With DFT (PBE), we obtain for a neutral I vacancy in Tl3Cl2I in P-6m2 (24-atom cell) a mean outward relaxation of the nearest neighbours around the defect of -0.086 Å and a maximum host-atom displacement of 0.199 Å.

Calculations on a neutral Mg vacancy (V_Mg) (next to 1 S and 3 Se) in Mg3Cd3S5Se in P3m1, No. 156 (36-atom cell) with DFT (PBE) yield a mean outward relaxation of the nearest neighbours around the defect of -0.043 Å and a maximum host-atom displacement of 0.079 Å.

With DFT (PBEsol), we obtain for a neutral Mo antisite on the W site (Mo_W) in ordered W0.5Mo0.5N in P6_3/mmc, No. 194 (32-atom cell) a mean outward relaxation of the nearest neighbours around the defect of 0.006 Å and a maximum host-atom displacement of 0.009 Å.

Calculations on a neutral Se vacancy (V_Se) in ordered CdSe0.75S0.25 in P-43m, No. 215 (32-atom cell) with DFT (PBE) yield a mean outward relaxation of the nearest neighbours around the defect of -0.146 Å and a maximum host-atom displacement of 0.746 Å.

Calculations on a neutral Si vacancy (V_Si) (next to 1 C) in CSi3 in Fmm2, No. 42 (32-atom cell) with DFT (PBE) (remark: doubtful: the result may have an error that comes from the set-up or the analysis) yield a mean outward relaxation of the nearest neighbours around the defect of 0.413 Å.

Calculations on a neutral Na vacancy in NaNCO in R3m (32-atom cell) with DFT (PBE) yield a mean outward relaxation of the nearest neighbours around the defect of 0.208 Å and a maximum host-atom displacement of 0.271 Å.

With DFT (PBE), we obtain for a neutral O vacancy (V_O) (next to 1 Ga and 2 Sc) in GaScO3 in Cm, No. 8 (30-atom cell) a mean outward relaxation of the nearest neighbours around the defect of -0.175 Å and a maximum host-atom displacement of 0.260 Å.

Calculations on a neutral Zn vacancy (site 2 of 3) in MgZn5O6 in R3 (24-atom cell) with r2SCAN meta-GGA yield a mean outward relaxation of the nearest neighbours around the defect of 0.206 Å and a maximum host-atom displacement of 0.220 Å.

With rVV10, we obtain for a neutral S vacancy (V_S) in germanium disulphide in Ibam, No. 72 (under -2.4% of biaxial strain in the (001) plane, 36-atom cell) a mean outward relaxation of the nearest neighbours around the defect of -0.112 Å and a maximum host-atom displacement of 0.377 Å.

Calculations on a neutral Te vacancy (V_Te) (site 3 of 5) in GST225 in Cm, No. 8 (36-atom cell) with DFT (PBE) yield a mean outward relaxation of the nearest neighbours around the defect of 0.159 Å and a maximum host-atom displacement of 0.455 Å.

Calculations on a neutral Sn vacancy in SnGe5Si2 in P3m1 (32-atom cell) with DFT (PBE) yield a mean outward relaxation of the nearest neighbours around the defect of -0.520 Å and a maximum host-atom displacement of 0.594 Å.

Calculations on a neutral Si vacancy (V_Si) (next to 3 Ni, 1 Pt and 5 Ti) in Ti2PtNiSi2 in Pmn2_1, No. 31 (24-atom cell) with r2SCAN meta-GGA yield a mean outward relaxation of the nearest neighbours around the defect of -0.064 Å and a maximum host-atom displacement of 0.192 Å.

With DFT (PBEsol), we obtain for a neutral Cd vacancy (V_Cd) in wurtzite cadmium monoxide (36-atom cell) a mean outward relaxation of the nearest neighbours around the defect of 0.324 Å and a maximum host-atom displacement of 0.863 Å.

Calculations on a neutral O vacancy (V_O) in zircon-type BNbO4 (36-atom cell) with DFT (PBE) yield a mean outward relaxation of the nearest neighbours around the defect of 0.239 Å and a maximum host-atom displacement of 0.242 Å.

Calculations on a neutral Cl vacancy (V_Cl) in potassium trichlorocadmate in Pm-3m, No. 221 (40-atom cell) with DFT (PBEsol) yield a mean outward relaxation of the nearest neighbours around the defect of 0.064 Å and a maximum host-atom displacement of 0.429 Å.

Calculations on a neutral Se vacancy (V_Se) (site 2 of 4) in ordered Hf0.75Ti0.25Se2 in P2/m, No. 10 (24-atom cell) with PBE+D3(BJ) yield a mean outward relaxation of the nearest neighbours around the defect of 0.043 Å and a maximum host-atom displacement of 0.058 Å.

With DFT (PBEsol), we obtain for a neutral S vacancy (V_S) in ordered PbS0.5Se0.5 in R-3m, No. 166 (28-atom cell) a mean outward relaxation of the nearest neighbours around the defect of -0.044 Å and a maximum host-atom displacement of 0.088 Å.

Calculations on a neutral W-on-Mo antisite (site 1 of 2) in WMo3Se8 in P-6m2 (48-atom cell) with r2SCAN+D3(BJ) yield a mean outward relaxation of the nearest neighbours around the defect of 0.000 Å and a maximum host-atom displacement of 0.006 Å.

With DFT (PBE), we obtain for a neutral Cs vacancy (V_Cs) in CsCl-type caesium hydride in Pm-3m, No. 221 (32-atom cell) a mean outward relaxation of the nearest neighbours around the defect of 0.142 Å and a maximum host-atom displacement of 0.384 Å.

With DFT (PBEsol), we obtain for a neutral Ti vacancy (V_Ti) in ordered Ti0.5Zr0.5N in P4/mmm, No. 123 (32-atom cell) a mean outward relaxation of the nearest neighbours around the defect of 0.121 Å and a maximum host-atom displacement of 0.121 Å.

Calculations on a neutral Mg vacancy (V_Mg) (4-fold site) in magnesium gallium oxide in R3m, No. 160 (28-atom cell) with DFT (PBEsol) yield a mean outward relaxation of the nearest neighbours around the defect of 0.091 Å and a maximum host-atom displacement of 0.108 Å.

Calculations on a neutral F vacancy in Cs2FCl in R-3m (under -1.2% of biaxial strain in the (0001) plane (on the ordered crystal's own axes), 28-atom cell) with DFT (PBEsol) yield a mean outward relaxation of the nearest neighbours around the defect of 0.172 Å and a maximum host-atom displacement of 0.185 Å.

With r2SCAN meta-GGA, we obtain for a neutral O vacancy (V_O) (site 1 of 4) in HfSn3O8 in Pmmm, No. 47 (24-atom cell) a mean outward relaxation of the nearest neighbours around the defect of -0.025 Å and a maximum host-atom displacement of 0.177 Å.

With DFT (PBEsol), we obtain for a neutral Pt antisite on the In site (Pt_In) in PtInGa in F-43m, No. 216 (24-atom cell) a mean outward relaxation of the nearest neighbours around the defect of -0.039 Å and a maximum host-atom displacement of 0.054 Å.

With DFT (PBE), we obtain for a neutral Mn vacancy (V_Mn) in manganous oxide in R-3m, No. 166 (28-atom cell) a mean outward relaxation of the nearest neighbours around the defect of 0.258 Å and a maximum host-atom displacement of 0.276 Å.

With DFT (PBE), we obtain for a neutral N vacancy (V_N) (site 1 of 8) in ordered Ge0.5Si2.5N4 in Pm, No. 6 (28-atom cell) a mean outward relaxation of the nearest neighbours around the defect of -0.074 Å and a maximum host-atom displacement of 0.207 Å.

With DFT (PBEsol), we obtain for a neutral Sb vacancy (V_Sb) (site 4 of 6) in InGa4Al3Sb6As2 in Pm, No. 6 (32-atom cell) a mean outward relaxation of the nearest neighbours around the defect of -0.273 Å and a maximum host-atom displacement of 0.632 Å.

With DFT (PBE), we obtain for a neutral Ag vacancy (site 2 of 3) in Au3Ag5 in P-6m2 (24-atom cell) a mean outward relaxation of the nearest neighbours around the defect of -0.035 Å and a maximum host-atom displacement of 0.042 Å.

Calculations on a neutral Ti vacancy (V_Ti) in CdTiPAs in R3m, No. 160 (under +1% of biaxial strain in the (0001) plane (on the ordered crystal's own axes), 32-atom cell) with DFT (PBEsol) yield a mean outward relaxation of the nearest neighbours around the defect of -0.619 Å and a maximum host-atom displacement of 1.985 Å.

With rev-vdW-DF2, we obtain for a neutral Mo antisite on the Te site (Mo_Te) in 2H-molybdenum(IV) telluride (under +2% of biaxial strain in the (0001) plane, 24-atom cell) a mean outward relaxation of the nearest neighbours around the defect of -0.140 Å and a maximum host-atom displacement of 0.143 Å.

Calculations on a neutral Si vacancy (V_Si) in TiSi2O6 in C222, No. 21 (36-atom cell) with DFT (PBEsol) yield a mean outward relaxation of the nearest neighbours around the defect of -0.296 Å and a maximum host-atom displacement of 1.209 Å.

With r2SCAN meta-GGA, we obtain for a neutral Cd vacancy (V_Cd) (next to 4 Se) in BeCd3S2Se2 in P3m1, No. 156 (32-atom cell) a mean outward relaxation of the nearest neighbours around the defect of -0.192 Å and a maximum host-atom displacement of 0.285 Å.